A sheet of WMoO6 (+2.4% uniaxial strain along a shortest lattice vector) was studied in DFT (PBEsol) (remark: doubtful), where its electron affinity equals 7.09 eV.